r²SCAN on r²SCAN+rVV10 geometries predicts that a surface Ga atom (bonded to 5 O, and to Cl of the adsorbate; 1.8 Å below the adsorbate-free surface's top heavy atom) beside intact adsorbed MoO2Cl2 on amorphous InGaZnO4 with 6.9 OH per nm² (coverage 0.86 per nm²) (remark: one small patch, and a learned potential made the glass; the surface is metastable, as it has a lower form; partly dissociated, with a bond stretched by over 18%; at best metastable, as a reacted form is lower; a bond of the surface opens) has a Q_Bader of Ga (ground state) of 1.92 e and a Bader charge on Ga in the core-hole state, including the charge of the hole of 2.29 e.